First-principles data

Calculations on Rh₄Ni₂Y₃ (No. 2) with r2SCAN yield a states at the Fermi level of 0.72 per eV per atom.
Calculations on CoLa₅Si₂ (No. 55) with r2SCAN yield a states at the Fermi level of 0.70 per eV per atom.
With r2SCAN, we obtain for SnZrTe (No. 139) a states at the Fermi level of 0.48 per eV per atom.
With r2SCAN, we obtain for Rh₆HfAs₄ (No. 187) a states at the Fermi level of 0.49 per eV per atom.
Calculations on NiCaNa (No. 164) with r2SCAN yield a states at the Fermi level of 0.51 per eV per atom.
Calculations on Pt₄PdY (No. 187) with r2SCAN yield a states at the Fermi level of 0.67 per eV per atom.
With r2SCAN, we obtain for Zn₄Mg₈Ca (No. 139) a states at the Fermi level of 0.30 per eV per atom.
Calculations on NbTiLaGe₂ (No. 119) with r2SCAN yield a states at the Fermi level of 0.57 per eV per atom.